DFT results

Within DFT (r2SCAN), Re9W3Zr4 (Pm-3m) is found to have an energy of formation of -0.17 eV per atom.
ZrZnBi2O6 (P2_1/c) was studied in r2SCAN+rVV10, where its energy of formation equals -2.10 eV per atom.
Within DFT (r2SCAN), Ga3N2 (P3m1) is found to have an energy of formation of -0.44 eV per atom.
HfMn2Se4 (P2/m) was studied in r2SCAN+rVV10, where its energy of formation equals -1.16 eV per atom.
MnYBO5 (P-1) was studied in r2SCAN+U, where its energy of formation equals -2.80 eV per atom.
Within r2SCAN+U, CrIn2O3 (P6_3/mcm) is found to have an energy of formation of -1.44 eV per atom.
Li2Ru2Ge2B (I4/mmm) was studied in DFT (r2SCAN), where its energy of formation equals -0.17 eV per atom.
SnNb2O7 (Cm) was studied in DFT (r2SCAN), where its energy of formation equals -2.52 eV per atom.
Within r2SCAN+rVV10, Cu4TiAs2P2 (P2/m) is found to have an energy of formation of -0.21 eV per atom.
Within DFT (r2SCAN), Ba3MgTe4 (Pnma) is found to have an energy of formation of -1.74 eV per atom.
Within DFT (r2SCAN), SrAu2S2 (I41/amd) is found to have an energy of formation of -1.05 eV per atom.
Within DFT (r2SCAN), TiInN2 (P4/nmm) is found to have an energy of formation of -0.70 eV per atom.